Simulation summary

monoclinic HfO<sub>2</sub>(-111) after fluorination to a coverage of 18.3 F/nm², one impact of a neutral 25 eV Ne atom, polar angle 0°, aim 0.1 Å from highest Hf, trajectory clearing F at 1.8 Å above the top by 0.54 Å and Hf at the top by 0.10 Å, T<sub>slab</sub> = 0 K, depth origin at the host's highest atom, positive downward
functional: r2SCAN molecular dynamics
remark: one trajectory, not a mean
substrate kinetic energy E<sub>k</sub> at 33.5 fs: 10.33 eV
substrate kinetic energy E<sub>k</sub> at 43 fs: 13.43 eV
substrate kinetic energy E<sub>k</sub> at 62.9 fs: 9.76 eV
substrate kinetic energy E<sub>k</sub> at 92.2 fs: 7.85 eV
substrate kinetic energy E<sub>k</sub> at 121.9 fs: 7.90 eV
substrate kinetic energy E<sub>k</sub> at 141.5 fs: 6.97 eV